Computed values

LAK on r2SCAN geometries run on a-InGaZnO (In:Ga:Zn = 5:1:6), In atom (bonded to 6 O; 3.83 Å from the defect) at interstitial H (charge -1; as H on metal; nearest metals Zn at 1.7 Å, Zn at 1.8 Å, Zn at 2.7 Å, Zn at 3.1 Å and Zn at 3.2 Å) (remark: such values missed their lab check, which had only other elements; a learned potential made the glass; usually not the lowest form at this charge) finished: indium-115 quadrupolar coupling C_Q = 195 MHz
transition-state theory on r2SCAN+rVV10 (no better than guessing on published processes) run on pristine W(110) compared with an amorphous Si3N4 surface carrying 4.3 NH2 and 4.3 NH groups per nm², initial uptake of bis(tert-butylimido)bis(dimethylamido)molybdenum after the inhibitor acetic acid (100 Pa; a layer with a one-molecule gap in each cell wherever it stays), precursor at 10 Pa (remark: this method missed its lab check on sticking probabilities; first steps on ideal surfaces, not a film's selectivity; one patch of a glass that a learned potential made; the slab has a lower form; this approach missed its lab check on selectivity; uptake on Si3N4 is rough; uptake on W(110) is rough) finished: base-10 logarithm of the uptake rate on W(110) relative to Si3N4 at 150 °C = -37.3, base-10 logarithm of the uptake rate on W(110) relative to Si3N4 at 250 °C = -30.2, base-10 logarithm of the uptake rate on W(110) relative to Si3N4 at 350 °C = -25.3
LAK on r2SCAN geometries run on amorphous InGaZnO4, O atom (bonded to 1 Ga and 3 Zn; 3.69 Å from the defect) at interstitial H (charge +1; as a hydroxyl; nearest metals Zn at 2.2 Å, Ga at 2.4 Å, In at 2.7 Å, Ga at 2.8 Å and In at 2.9 Å) (remark: such values missed their lab check; a learned potential made the glass) finished: nuclear quadrupole coupling constant C_Q of ¹⁷O = -1.38 MHz
r2SCAN meta-GGA run on SnO2 (P42/mnm) with Ce on 2.08% of the Sn sites (5.7×10²⁰ cm⁻³), periodic array of neutral dopants, at the undoped r2SCAN lattice, site symmetry mmm (remark: not checked against measurements) finished: mean radius R1 of the first coordination shell of Ce = 2.207 Å, shortest Ce nearest-neighbor distance = 2.178 Å, largest distance from Ce to a nearest neighbor = 2.221 Å, off-centre displacement of cerium = 0.00 Å, average nearest-neighbor distance of the replaced atom in the undoped crystal = 2.064 Å
RPBE//rev-vdW-DF2 run on *SiH2I2 → *SiHI2 + *H on t-WSi2(112) (tetragonal phase, Si-terminated) (remark: not checked against measurements) finished: reaction energy relative to isolated adsorbed species, without coadsorbate interactions = -1.27 eV
ωB97X-D3(BJ) run on gaseous GaMe3(PMe3), name: trimethyl(trimethylphosphine)gallium finished: Hirshfeld charge on Ga = 0.32 e, sum of Hirshfeld atomic charges within each CH3 ligand = -0.22 e, Hirshfeld charge on the trimethylphosphine ligand = 0.35 e
PBE0-D3(BJ) run on gaseous Mo(PhMe)2 finished: distance from the Mo centre to the nearest C ligand atom = 2.262 Å, longest Mo-C bond length from the central atom to a ligand = 2.276 Å, IAO partial charge of the central Mo atom = 0.37 e, q_Bader of the central Mo = 0.95 e
r2SCAN+rVV10 run on amorphous HfO2 with 6.7 OH/nm², tetrakis(dimethylamido)hafnium adsorbed on a full inhibitor layer of butanethiol (bound by BuSH + OH* → C4H9S* + H2O; 3.3 per nm²), 1.19 nm² cell (remark: one patch of a glass that a learned potential made) finished: smallest separation between an N atom of the molecule and an H atom of an inhibitor = 2.56 Å, vertical position of the precursor's Hf atom relative to the topmost non-hydrogen atom of the unperturbed layer, positive above = 1.1 Å, Bader charge of the adsorbate = 0.02 e
B3LYP-D4/C-PCM run on second intermediate in the aqueous cleavage of the Si-Si bond of Si(SiH3)2(OH)-SiH3 (a cluster model of silicon) by OH⁻, 3 further explicit waters, etchant at 1 mol/L, associative path; at this point: with the bond broken and a new group on the center finished: r(Si–Si_leaving) = 4.165 Å
HSE06 hybrid DFT run on diamond-cubic Ge, interstitial Au, charge +1 finished: separation between the gold atom and each of its 6 nearest germanium atoms = 2.54 Å
PBE0-D3(BJ) run on the gas-phase reaction In(NEt2)3 + H2O → In(NEt2)2(OH) + HNEt2 finished: absolute value of the TS imaginary frequency = 565 cm⁻¹, transition-state O-H bond length (bond being broken) = 1.122 Å, transition-state In-N bond length (bond being broken) = 2.171 Å, forming N-H bond length in the transition state = 1.429 Å, forming In-O bond length in the transition state = 2.282 Å
a collision-limit estimate on ωB97M(2)//PBE0-D3(BJ) run on gas-phase reaction BH2(NMe2) → BH(NMe2) + H (remark: not checked against measurements) finished: log10(k∞,max/s⁻¹) at 200 °C = -32.1, log10(k∞,max/s⁻¹) at 300 °C = -23.5, log10(k∞,max/s⁻¹) at 400 °C = -17.4
PBEsol ΔSCF on r2SCAN+rVV10 geometries run on bare NiSi(010), in the setting Pnma, whose b is the shortest axis, N atom (bonded to 2 H, and to Si of the surface) of intact adsorbed NH2, coverage 0.89 per nm² (remark: its lab check passed, but had no case like this; the thin slab distorts; the surface is metastable, as it has a lower form) finished: N 1s binding energy (referenced to the Fermi level, calibrated to one measured line) = 397.95 eV
harmonic transition-state theory on r2SCAN+rVV10//rev-vdW-DF2 run on reaction HF* → F* + H* on Al-terminated θ-CuAl2(001) precovered with 10.9 F per nm², 1.46 nm² cell (remark: the same calculation in rev-vdW-DF2 missed its lab check on clean surfaces' barriers; the surface itself rearranges; the layer rearranges into a lower form than its reference; the layer has a lower arrangement that the search missed; the barrier may be too high, as the path starts above the reactants' lowest state; counts from the reactant's rearranged layer; the top may be too high, as its layer is in a higher form than the reactant's; the search may have missed a lower arrangement of the layer; may include a further rebuilding of the surface; the saddle is mainly another motion than the bond's breaking) finished: log10 of the rate constant of the forward reaction in s⁻¹ at 200 °C = 1.4, log10 of the rate constant of the forward reaction in s⁻¹ at 300 °C = 3.7, log10 of the rate constant of the forward reaction in s⁻¹ at 400 °C = 5.4
RPBE//r2SCAN+rVV10 run on clean w-ZnO(10-10), reaction Zn* + 2 Hdmae(g) → Zn vacancy holding 2 H + Zn(dmae)2(g) (dmae = 2-dimethylaminoethoxide) at a top Zn atom (originally bonded to 3 O), 1.34 nm² cell (remark: r2SCAN+rVV10 missed its lab check on which materials etch) finished: overall reaction energy per atom removed = -0.06 eV
r2SCAN meta-GGA run on bixbyite In2O3 (space group Ia-3), interstitial H next to interstitial O, charge +1, C1 symmetry, local vibrational mode: the 4th highest of 4, mainly a stretch of O-O finished: fraction of the mode's kinetic energy localized on the defect's O atom = 0.49, squared amplitude of the normalized mass-weighted eigenvector on one O atom at a distance of 1.48 Å from the defect O = 0.49, displacement angle θ relative to ⟨110⟩ (defect O) = 22 deg
r2SCAN+rVV10//rev-vdW-DF2 run on Mo((CH3)3CN) adsorbed on Si-terminated tetragonal MoSi2(112) (remark: the same calculation in rev-vdW-DF2 missed its lab check) finished: ΔEf [Mo(s), CH4(g), NH3(g), H2(g) reference] = 2.38 eV
r2SCAN-D4//ωB97X-D3(BJ) run on gas-phase dissociative electron attachment e⁻ + VCl3(NHMe) → VCl2(NHMe) + Cl⁻ (remark: not checked against measurements) finished: thermodynamic energy threshold E_thr at 0 K = 0.23 eV
HSE06 + Boltzmann transport with a constant mean free path run on C15 Al2Sc, r2SCAN structure (remark: the same calculation in r2SCAN missed its lab check) finished: apparent carrier conc. n_Hall at 295 K (from magnitude of avg. RH) = 2.08 ×10²² cm⁻³, μH(295 K) per nm of mean free path = 2.15 cm² V⁻¹ s⁻¹
r2SCAN meta-GGA run on Cl substituting for Ni at the coincidence interface of NiAl(110) with bcc Ta(110), most stable site, one solute atom per 0.70 nm², matched at 2:3 surface cells, rotated by 0°, Ta strained by 0.1% and 0.1% (remark: an idealized interface, with no sites tried inside the Ta) finished: smallest Cl-Ta spacing around the Cl solute = 2.33 Å, smallest Cl-Al spacing around the Cl solute = 2.54 Å, smallest Cl-Ni spacing around the Cl solute = 2.83 Å, Bader charge of the Cl solute = -1.05 e, volume of the Voronoi polyhedron around the Cl solute = 15.2 Å^3
PBEsol ΔSCF on r2SCAN+rVV10 geometries run on bare Ru(0001) surface, surface Ru atom (bonded to 9 Ru, and to Sn of the adsorbate; level with the adsorbate-free surface's top heavy atom; one of 2 alike) beside intact adsorbed Sn(NMe2)4, coverage 0.99 per nm² (remark: its lab check passed, but had no case like this; partly dissociated, with a bond stretched by over 18%; at best metastable, as a reacted form is lower) finished: Ru 3d5/2 binding energy (referenced to the Fermi level, calibrated to one measured line) = 279.58 eV, Ru 3d5/2 relative binding energy (substrate line set to zero) = -0.42 eV
RPBE//rev-vdW-DF2 run on the reaction CH3C(CH2)CH2* + O* → CH3C(CH)CH2* + OH* on Mo(110) (remark: not checked against measurements) finished: reaction energy relative to isolated adsorbed species, without coadsorbate interactions = 0.74 eV
PBEsol on r2SCAN+rVV10 geometries run on a free-standing (011) film of 6 cation layers cut from polar orthorhombic (Pca21) Hf0.5Zr0.5O2, polar axis c, Hf and Zr in alternate planes, 1×2 cell, with 1 × (O²⁻ added on the positive face and O²⁻ taken off on the negative face) per 75 Å² cell (remark: not checked against measurements) finished: surface energy σ (mean of both faces) = 1.52 J/m2, energy above the bulk monoclinic (P21/c) polymorph = 646.4 meV per cation, E(parent bulk) − E(monoclinic P21/c bulk) = 55.2 meV per cation, reaction energy per pair of charges placed on the surfaces, relative to the clean slab (negative if favourable) = -2.195 eV, E_vac at the face with positive polarisation charge referenced to E_vac at the face with negative polarisation charge = 0.26 eV
transition-state theory on r2SCAN+rVV10 run on β-Si3N4(0001) with 6.0 NH2 and 6.0 NH per nm², etch step (*N)2(*NH)Si(OCH3) + H2O(g) → (*N)2Si(OCH3)(OH)···*NH2 (H2O adding across the Si-N back bond (to *NH)), 1.50 nm² cell (remark: this method missed its lab check on barriers) finished: log10 of the reaction rate per free site in s⁻¹ from the gas phase at 1 Torr and 25 °C = -21.5, log10 of the reaction rate per free site in s⁻¹ from the gas phase at 1 Torr and 250 °C = -11.6, log10 of the reaction rate per free site in s⁻¹ from the gas phase at 1 Torr and 600 °C = -6.3, base-10 logarithm of the first-order rate constant in s⁻¹ for reaction of the adsorbed reactant at 25 °C = -19.4, base-10 logarithm of the first-order rate constant in s⁻¹ for reaction of the adsorbed reactant at 250 °C = -6.2, base-10 logarithm of the first-order rate constant in s⁻¹ for reaction of the adsorbed reactant at 600 °C = 0.8